[WC] MgZnS2 [Pna2_1]: theoretical maximum gap around the Fermi energy = 2.749 eV, theoretical HOMO-LUMO energy gap ΔE_HL = 2.749 eV
[HSEsol] wurtz-stannite MgCu2SiSe4, O on the Se site (OSe) (site 3 of 3), substituted fraction x = 1/16: theoretical maximum gap around the Fermi energy = 1.932 eV, theoretical HOMO-LUMO energy gap ΔE_HL = 1.932 eV
[HSE06+D3(BJ)] In2Ga2S3Se [R3m], neutral In vacancy (VIn) (site 2 of 2), simulation box of 32 atoms (remark: doubtful: the moment doesn't fit the electron count, so bands are partly filled on this k-mesh): theoretical maximum gap around the Fermi energy = 1.567 eV, theoretical HOMO-LUMO energy gap ΔE_HL = 0.000 eV, total spin magnetic moment of the cell = 0.750 μB, largest local magnetic moment (spin contribution) = 0.254 μB
[rVV10] GaPSe4 [P-42c], Cl on the Se site (ClSe), substituted fraction x = 1/32 (remark: doubtful): theoretical maximum gap around the Fermi energy = 0.597 eV
[HSE06] RbGaPH [P3m1], neutral Rb vacancy, 36-atom cell: theoretical maximum gap around the Fermi energy = 2.587 eV, theoretical HOMO-LUMO energy gap ΔE_HL = 0.000 eV
[r²SCAN+rVV10] ilmenite nickel titanate (remark: not the ground state): theoretical maximum gap around the Fermi energy = 2.195 eV, theoretical HOMO-LUMO energy gap ΔE_HL = 2.195 eV
[HSE06] Cd3HgTe4 [I-42m], Bi on the Cd site (BiCd) (site 2 of 2), substituted fraction x = 1/15: theoretical maximum gap around the Fermi energy = 1.236 eV, theoretical HOMO-LUMO energy gap ΔE_HL = 0.000 eV [experiment: Cd0.75Hg0.25Te (alloy, F-43m): optical gap 1.15 eV (film, electrodeposited as x = 0.72, annealed at 300 C with Hg loss, optical absorption)]
[HSE06] GaAl3P3Sb [P3m1]: theoretical maximum gap around the Fermi energy = 0.620 eV, theoretical HOMO-LUMO energy gap ΔE_HL = 0.620 eV